Computed values

RbHgTlCl6 [P312], (11-20) surface, 13.6 Å film
functional: HSE06
calculated VBM–CBM gap: 3.60 eV

NbRu5NiAl5 [I-4m2], neutral Al vacancy (site 2 of 3), 24-atom cell
functional: r²SCAN
DOS within ~0.4 eV of EF: 0.559 states/eV per atom

monoclinic titanium cobalt nickel silicide (TiCo2NiSi2) [P21/m], (010) facet, film thickness 7.3 Å
functional: GGA-PBEsol
WF: 4.68 eV

rhombohedral titanium carbide (Ti8C5) [R-3m], chlorine replacing carbon (site 2 of 3), with 5% chlorine
functional: WC
DOS within ~0.4 eV of EF: 0.495 states/eV per atom

Au8Sb [I4/mmm]
functional: GGA-PBEsol
remark: without LO-TO splitting
top zone-centre optical mode: 122 cm⁻¹

rhombohedral platinum palladium sulfide (Pt4PdS8) [R-3m], neutral palladium interstitial, 26 atoms/cell
functional: LDA
DOS within ~0.4 eV of EF: 0.356 states/eV per atom

GaSb [Cmc21]
functional: r²SCAN
length of lattice vector a: 4.321 angstrom
cell length b: 7.483 angstrom
c-axis lattice parameter: 7.130 angstrom
density: 5.517 g/cm3
mean NN distance: 2.652 angstrom
mean bond length at the Sb site for 4-fold coordination: 2.655 angstrom
experiment: GaSb (cubic, F-43m): density = 5.613 g/cm³ (298 K)

orthorhombic indium copper oxide (InCu3O2) [Cmce], (110) facet, film thickness 9.2 Å
functional: HSE06
electron affinity: 3.83 eV

monoclinic magnesium cadmium zinc oxide (MgCd3Zn2O6) [Pm]
functional: HSE06
calculated largest eigenvalue gap in the neighborhood of the Fermi level: 1.650 eV
calculated energy of the lowest unoccupied state relative to the highest occupied state: 1.650 eV

Fe2PtNi [R-3m], (10-10) surface, 6.8 Å film
functional: r²SCAN
magnetic moment per atom: 1.80 μB/atom

TiMnAl2 [P4/mmm]
functional: r²SCAN
ΔHf: -0.39 eV/atom

In3GaSe4 [R3m], neutral Ga vacancy, 32-atom cell, from the pure elements
functional: PBEsol+D3
remark: doubtful: it includes the strain energy of another functional's geometry
formation energy: 2.48 eV

Ti4Mn3Ir [Pmmm]
functional: SevenNet-0 (machine-learned potential)
volume: 13.7 Å³/atom

CdHg2ZnS4 [P3m1], (11-20) surface, 8.1 Å film
functional: HSE06
ionization potential (IP): 6.41 eV

rhombohedral intermetallic SrAu3 [R-3m], (11-20) facet, film thickness 9.3 Å
functional: r²SCAN
DOS within ~0.2 eV of EF: 0.260 states/eV per atom

monoclinic ordered CdS0.2Te0.8 [Cm], (010) facet, film thickness 4.5 Å
functional: GGA-PBEsol
electron affinity: 3.46 eV